Computed values

- aqueous conversion of [Sc(NH2OH)(H2O)6]³⁺ (capped octahedral, singlet, ligand bound by 1 O on N, protonated at amine N) to [Sc(NH2OH)(H2O)5]³⁺ (octahedral, singlet, ligand bound by 1 O on N, protonated at amine N), balanced by liquid water; ligand, in any protonation state: hydroxylamine: ωB97M-V/SMD//B3LYP-D4 with no outer waters (remark: not checked against measurements) standard ΔG at 25 °C 0.0 kJ mol⁻¹
- single Cu adatom on a 1-ML pseudomorphic Rh overlayer on Ir(111): transition-state theory on r2SCAN+rVV10 (remark: not checked against measurements; the program warned about an electronic state; the added element's arrangement is assumed) k<sub>hop</sub> per path along the easiest direction (T = 25 °C) 1.4e+10 s⁻¹, k<sub>hop</sub> per path along the easiest direction (T = 100 °C) 3.7e+10 s⁻¹